First-principles data

According to GW (G0W0@r²SCAN), Ti3GeO8 [C222] (start: r²SCAN) has a calculated band gap E_g of 4.2 eV.